ωB97M-V/SMD//B3LYP-D4 predicts that the aqueous cleavage of the Ge-H bond of GeH(GeH3)2-H (a cluster model of germanium) by OH⁻ (2 further explicit waters, etchant at 1 mol/L, an alternative to the lowest path found, direct path with no adduct) (remark: this method missed its lab check; ωB97M-V's barriers for Ge and SiGe are far above those from measured etch rates) has an effective activation Gibbs energy at 25 °C (maximum rise above the lowest preceding minimum, reactants included) of 122.9 kJ mol⁻¹.
r2SCAN-D4/SMD//B3LYP-D4 gives the aqueous cleavage of the Si-O bond of Si(OSiH3)F2-OSiH3 (a cluster model of SiO2) by HF2⁻ (3 further explicit waters, etchant at 1 mol/L, associative path) (remark: this method missed its lab check) an effective activation Gibbs energy at 25 °C (maximum rise above the lowest preceding minimum, reactants included) of 23.2 kJ mol⁻¹ and a per-bond log10 TST rate (rate in s⁻¹) for 1 M etchant at T = 25 °C of 8.7.